Computed values

Task: estimate the r2SCAN+rVV10 result for monoclinic CaGa4O7 (C2/c).
Answer: bulk modulus K 115 GPa

Q: What does r2SCAN+rVV10 give for the (100) surface of PbSn3Te4 (Pm-3m)?
A: The γ_surf is 0.34 J m⁻².

Q: What does GGA-PBEsol give for TiV3C2As2 (P3m1)?
A: The shear elastic modulus is 138 GPa and the E is 340 GPa.

Task: estimate the HSE result for a neutral S monovacancy (VS) in tetragonal CuInSiS4 (I-4).
Answer: change in net spin moment caused by a single vacancy 0.00 μ_B

Q: What does HSE give for triclinic Ag16Ga8B8Se31S (P1)?
A: The ΔHf is -0.37 eV/atom.

Task: estimate the r²SCAN result for the (114) face of tetragonal strontium molybdate(VI).
Answer: γ_surf 0.63 J m⁻²

Task: estimate the r²SCAN result for tetragonal In2SbSe (I4_1/amd).
Answer: shear elastic modulus 31 GPa and E 78 GPa

Q: What does r2SCAN+rVV10 give for tetragonal ZnIn2GeN4 (I-42m)?
A: The V/N is 13.3 Å3/atom.